Simulation summary

Task: estimate the ωB97M-V/SMD//B3LYP-D4 result for Si nitride Si-N scission by H3PO4 (Si(NHSiH3)F2-NHSiH3 cluster, aqueous phase) (associative attack at 1 molar etchant, with 3 more water molecules included explicitly) (remark: this method missed its lab check).
Answer: electronic energy of INT1 (adduct) relative to the isolated reactants -39.8 kJ mol⁻¹

Q: What does ωB97M-V/SMD//B3LYP-D4 give for the Si–H bond-breaking reaction of the model silicon cluster Si(SiH3)2(OH)-H with OH⁻ in water (associative attack at 1 molar etchant, with 3 more water molecules included explicitly) (remark: this method missed its lab check)?
A: The electronic energy of INT1 (adduct) relative to the isolated reactants is -62.5 kJ mol⁻¹, the ΔE_elec of INT2 (bond broken, new group on the center) vs. separated reactants is -34.5 kJ mol⁻¹ and the ΔEel of the H-transfer transition state TS3 vs. separated reactants is -29.7 kJ mol⁻¹.

Q: What does ωB97M-V/SMD//B3LYP-D4 give for the aqueous cleavage of the Ga-P bond of GaCl2(H2O)-PH2 (a cluster model of GaP) by HBr (3 further explicit waters, etchant at 1 mol/L, its parts already together, a path on which the metal first binds the new group) (remark: this method missed its lab check; includes the metal's uptake of water; the metal may hold too few waters)?
A: The electronic energy of the first intermediate relative to the separated reactants (with the bond whole and no new group other than water on the metal) is -63.3 kJ/mol.